Simulation summary

Compound  Case  Method  Remark  Result
Si0.5Ge0.5(100)-(2×1), with one H on each dimer atom  etch step H2O2(g) → H2O (near the surface, with no covalent bond to it) + O (on its neighbour Si and a further Si), with the surface's Si-Si parted (the first reaction of H2O2 near the Ge-Si back bond of (*Si)2(*SiH)GeH), near the site: one Si atom starts bonded to Si at 2.35, Ge at 2.38, Ge at 2.40, Ge at 2.41 Å, 1.22 nm² cell  transition-state theory on HSE06-D3(BJ)//r²SCAN+rVV10  r2SCAN+rVV10 missed its lab check on barriers; another bond may react more easily; one random arrangement of the alloy  log10 of the pseudo-first-order rate constant in s⁻¹ per free site, from the gas at 1 Torr and 25 °C -10.3; log10 of the pseudo-first-order rate constant in s⁻¹ per free site, from the gas at 1 Torr and 250 °C -4.8; log10 of the pseudo-first-order rate constant in s⁻¹ per free site, from the gas at 1 Torr and 600 °C -1.7; lg(k/s⁻¹) at 25 °C, reactant already adsorbed -4.5; lg(k/s⁻¹) at 250 °C, reactant already adsorbed 2.5; lg(k/s⁻¹) at 600 °C, reactant already adsorbed 6.3
gas-phase dissociation TeH(NHtBu) → Te(NHtBu) + H  -  ωB97M-V//ωB97X-D3(BJ)  not checked against measurements  BDE at 0 K 2.53 eV